DFT results

Mg2Sr6Ba (#12)
functional: r2SCAN
abs(C_Q) for Mg: 0.676 MHz
highest ν_NQR(Mg): 0.197 MHz

Mn4OF6 (#137)
functional: r2SCAN+U
abs(C_Q) for O: 0.449 MHz
highest ν_NQR(O): 0.135 MHz

Ba2GeTe2F2 (#115)
functional: r2SCAN+rVV10
abs(C_Q) for Ge: 5.39 MHz
highest ν_NQR(Ge): 0.898 MHz
V_zz at the Te nucleus: -24.6 ×10²¹ V/m²
η_Q(Te): 0.32

Zn3RuY10 (#194)
functional: r2SCAN
abs(C_Q) for Zn: 9.28 MHz
highest ν_NQR(Zn): 2.60 MHz

AgHgSeCl (Pbam)
functional: r2SCAN+rVV10
abs(C_Q) for Cl: 9.92 MHz
highest ν_NQR(Cl): 4.99 MHz

AgBeAsO4 (I-4)
functional: r2SCAN
abs(C_Q) for O: 7.98 MHz
highest ν_NQR(O): 2.37 MHz

Ba2Fe3HP6O22 (P-1)
functional: r2SCAN+U
abs(C_Q) for H: 0.039 MHz
highest ν_NQR(H): 0.039 MHz

C16H16N4OS (#2)
functional: r2SCAN+rVV10
abs(C_Q) for S: 35.7 MHz
highest ν_NQR(S): 18.9 MHz

NiTa4Ge (#97)
functional: r2SCAN
abs(C_Q) for Ni: 14.5 MHz
highest ν_NQR(Ni): 7.23 MHz
V_zz at the Ge nucleus: 4.58 ×10²¹ V/m²
η_Q(Ge): 0.00
abs(C_Q) for Ge: 21.7 MHz
highest ν_NQR(Ge): 3.61 MHz

Mn2VTi (#123)
functional: r2SCAN
abs(C_Q) for V: 0.673 MHz
highest ν_NQR(V): 0.144 MHz
V_zz at the Mn nucleus: 0.32 ×10²¹ V/m²
η_Q(Mn): 0.77
abs(C_Q) for Mn: 2.55 MHz
highest ν_NQR(Mn): 0.702 MHz

Zn2MnSr2As2O2 (#139)
functional: r2SCAN
abs(C_Q) for Mn: 99.6 MHz
highest ν_NQR(Mn): 29.9 MHz
V_zz at the Zn nucleus: -1.05 ×10²¹ V/m²
η_Q(Zn): 0.00
abs(C_Q) for Zn: 3.09 MHz
highest ν_NQR(Zn): 0.926 MHz

MgCaBr4 (#12)
functional: r2SCAN+rVV10
abs(C_Q) for Mg: 1.62 MHz
highest ν_NQR(Mg): 0.446 MHz

Zn3Pd4CaSr2 (#115)
functional: r2SCAN
abs(C_Q) for Ca: 2.24 MHz
highest ν_NQR(Ca): 0.480 MHz

AlGa4In3Ba2 (#115)
functional: r2SCAN
abs(C_Q) for Al: 6.30 MHz
highest ν_NQR(Al): 1.89 MHz

ZnMg6CuO8 (#123)
functional: r2SCAN+U
abs(C_Q) for Zn: 3.10 MHz
highest ν_NQR(Zn): 0.929 MHz

K2Zn2Be2Si3O11 (Imma)
functional: r2SCAN
abs(C_Q) for Be: 0.331 MHz
highest ν_NQR(Be): 0.182 MHz